Simulation summary

| Crystal | Symmetry | System | Method | Result |
|---|---|---|---|---|
| Sc<sub>2</sub>AsTe | No. 194 | spin-orbit: if heavy | the bands' velocities (r2SCAN, with PBEsol's spin-orbit correction) | Drude plasma frequency from r2SCAN, SOC-corrected where applicable 3.27 eV |
| strontium tantalum nitride SrTa<sub>2</sub>N<sub>4</sub> | No. 4 | - | Meep, on r2SCAN with the gap of HSE06 | wire-grid polarizer extinction ratio at 193 nm 51.1 dB; TM transmittance of the wire-grid polarizer at 193 nm 27 % |
| scandium titanium oxide Sc<sub>2</sub>Ti<sub>2</sub>O<sub>7</sub> | No. 12 | (1 1 1) face | r2SCAN | specific surface energy 1.03 J/m^2 |
| W3B2C | Cmcm | - | r2SCAN+D4 | density ρ 15.50 g/cm3; energy relative to the most stable decomposition products 440 meV atom⁻¹; density of states at the Fermi energy 0.47 per eV per atom |